Simulation summary

formula; symmetry; system; method; remark; result
clean rutile-type SnO2(110); -; etch step CCl4(g) → CCl3 (near the surface, with no covalent bond to it) + Cl (on 1 Sn), where the CCl3 is held as a cation (CCl4 breaking its C-Cl bond), supercell cross-section 1.29 nm²; r2SCAN+rVV10; sensitive to the slab's thickness; "zero-point correction to the activation barrier (from the adsorbed state) 0.00 eV; zero-point correction to the transition-state energy (relative to the separated reactants) 0.02 eV; zero-point correction to the adsorption energy before reaction 0.02 eV"
titanium disilicide; Cmcm; substitutional Nb on the Si site (NbSi), lowest-energy inequivalent site, rich limits bounded by the elemental phases or spontaneous vacancy formation, competing compounds not considered; PBEsol on r2SCAN geometries; not checked against measurements; "solution energy (Ti-rich, Nb from bulk Nb) 0.22 eV; solution energy (Si-rich, Nb from bulk Nb) 1.23 eV"
ligand-exchange reaction (COD)Pt(CH3)2 + SiCl4 → (COD)Pt(CH3)Cl + SiCl3CH3 in the gas phase; -; cod: 1,5-cyclooctadiene; ωB97M-V//ωB97X-D3(BJ); "not checked against measurements; part of the path wasn't followed, so the barrier may be higher"; activation enthalpy at 298 K (from separated reactants, singlet path) 120.4 kJ/mol
α-cristobalite SiO2(101) with 4.9 × 10¹⁴ OCH3 cm⁻²; -; etch step (*O)3Si(OCH3) + HCl(g) → (*O)3SiCl + CH3OH(g) (HCl replacing OCH3), supercell cross-section 1.63 nm²; RPBE//r2SCAN+rVV10; not checked against measurements; "adsorption energy before reaction (negative if bound) 0.07 eV; reaction energy (from the separated reactants to the separated products) 0.17 eV; reaction energy (from the separated reactants to the separated products, at the best site found) 0.02 eV; reaction energy (from the separated reactants to the adsorbed products, before desorption) 0.30 eV; desorption energy of the gaseous product -0.13 eV"
the gas-phase dissociative electron attachment e⁻ + Ti(OMe)3(OSiMe3) → Ti(OMe)2(OSiMe3) + OCH3⁻; -; -; ωB97M-V//ωB97X-D3(BJ); not checked against measurements; thermochemical threshold energy at 0 K 2.42 eV
As vacancy near the pseudomorphic In0.5Ga0.5As/InP(001) interface; -; 3.7 Å deep in In0.5Ga0.5As from interface 1, site coordinated by 2 Ga and 2 In; TASK; "one site in one model; a metastable level in HSE06; the same calculation in HSE06 missed its lab check"; transition level above valence band of In0.5Ga0.5As (+1/0) 0.69 eV
shorted MIM capacitor with a wurtzite Al0.67Sc0.33N(0001) dielectric and Pt(111) electrodes; -; 8 cation planes thick, ordered alloy with zigzag chains of the rarer cation, fcc Pt strained to fit the film, abrupt single-domain model, with Al in place of the metal of the electrode's first plane at its top interface, polarized away from the top interface, planes counted from the interface that the polarization points away from; r2SCAN+rVV10; "not checked against measurements; an electrode reconstructed"; "mean cation Bader charge in cation plane 1 2.23 e; mean cation Bader charge in cation plane 2 2.23 e; mean cation Bader charge in cation plane 3 2.23 e; mean cation Bader charge in cation plane 4 2.22 e; mean cation Bader charge in cation plane 5 2.23 e; mean cation Bader charge in cation plane 6 2.23 e"
amorphous In-Ga-O with In:Ga = 1:1; -; "Ga atom (neighbours O at 1.82, 1.83 and 1.86 Å; H at 1.60 Å; nearest metal Ga at 3.13 Å; 1.6 Å from the defect) at an O vacancy with one H 2.1 Å away (charge -1; as H on metal; the missing O was bonded to 3 Ga; the metals nearest to the vacant site are Ga at 1.7 Å, In at 1.7 Å, Ga at 2.7 Å, Ga at 3.3 Å and Ga at 3.4 Å)"; LAK on r2SCAN geometries; "such values missed their lab check; a learned potential made the glass; metals trap two of the electrons, and in HSE06 such forms are almost never as stable as charge +1; includes a lasting rearrangement of the glass"; "quadrupole coupling C_Q of ⁷¹Ga -11.4 MHz; field-gradient asymmetry η 0.62"